r²SCAN+rVV10 predicts that Hf(MeCp)2Me(OMe) adsorbed on W(110), with half a layer of O in threefold hollows (2×1) (coverage 0.59 per nm², reacted: split into HfC13H17O (on O) and CH3 (on W), 1 Hf-C bond opened) (remark: not checked against measurements; other products may be lower) has an adsorption energy with surface reaction, referenced to the gas-phase molecule (exothermic negative) of -2.27 eV.
RPBE-D3//r²SCAN+rVV10 predicts that Cl$_{2}$ on the 2×1 reconstructed Ge(100) surface terminated by one Cl per dimer atom (coverage 0.78 per nm², reacted: split into 2 × Cl (on Ge), 1 Cl-Cl bond opened) (remark: not checked against measurements; other products may be lower) has an adsorption energy with surface reaction, referenced to the gas-phase molecule (exothermic negative) of -1.22 eV.
vdW-DF2 predicts that AlMeCl2 adsorbed on bare Mo(110) (coverage 0.89 per nm², reacted: split into AlCH3 (on Mo) and 2 × Cl (on Mo), 2 Al-Cl bonds opened) (remark: the same calculation in r2SCAN+rVV10 missed its lab check; counts from the monomer, though the vapour can be largely dimers; other products may be lower) has an adsorption energy with surface reaction, referenced to the gas-phase molecule (exothermic negative) of -2.31 eV.
r²SCAN+rVV10 predicts that SiH$_{4}$ on a fluorinated rutile TiO$_{2}$(110) slab with 5.2 terminal and 5.2 bridging F per square nanometre (coverage 0.87 per nm², reacted: split into SiH2F2 (with F2 from the surface, unbound) and H2 (unbound), 2 Si-H bonds opened and 1 H-H bond formed) (remark: not checked against measurements; electrons probably enter the slab's conduction band, so it's sensitive to the cell and method; depends on the slab's thickness; the surface is metastable, as it has a lower form; other products may be lower) has an adsorption energy with surface reaction, referenced to the gas-phase molecule (exothermic negative) of -2.32 eV.
r²SCAN+rVV10 predicts that acetone adsorbed on amorphous SiO2 with 4.1 F per nm² (coverage 0.69 per nm², reacted: its O on 1 Si, 1 of its C on 1 O, inserted into a surface bond, and in the surface 1 Si-O bond opened) (remark: not checked against measurements; one small patch, and a learned potential made the glass; the surface is metastable, as it has a lower form; other products may be lower) has an adsorption energy with surface reaction, referenced to the gas-phase molecule (exothermic negative) of -1.00 eV.
vdW-DF2 gives SiI4 adsorbed on Ru(0001), with a full layer of H in fcc hollows (coverage 0.99 per nm², reacted: split into SiI3 (on Ru) and I (on Ru), 1 I-Si bond opened) (remark: not checked against measurements; other products may be lower) an adsorption energy with surface reaction, referenced to the gas-phase molecule (exothermic negative) of -0.21 eV.
ωB97M-V//r²SCAN+rVV10 predicts that GaMe3 adsorbed on amorphous Al2O3 with 7.2 F per nm² (coverage 0.90 per nm², reacted: split into GaC2H6 (on F) and CH3 (on Al), 1 Ga-C bond opened) (remark: not checked against measurements; one small patch, and a learned potential made the glass; the surface is metastable, as it has a lower form; other products may be lower) has an adsorption energy with surface reaction, referenced to the gas-phase molecule (exothermic negative) of -1.17 eV.
ωB97M-V//r²SCAN+rVV10 predicts that HNMe2 adsorbed on GaN(0001), with OH on three in four of the top Ga atoms and H2O on the rest (coverage 0.95 per nm², reacted: C2H8N (with H from the surface, unbound)) (remark: not checked against measurements; the slab has an unscreened polarization field; the surface is metastable, as it has a lower form; other products may be lower) has an adsorption energy with surface reaction, referenced to the gas-phase molecule (exothermic negative) of -1.12 eV.